Simulation summary

Compound & Space group & Functional & Formation energy [eV atom⁻¹] \\
\hline
PdHg2Pb2 & P4/mnc, #128 & r²SCAN & -0.04 \\
Rb34Sr7S24 & P1, #1 & r²SCAN & -1.44 \\
IrCuB & Fddd, #70 & PBE & -0.13 \\
ZnMnF4 & I4_1md, #109 & r²SCAN+U & -2.77 \\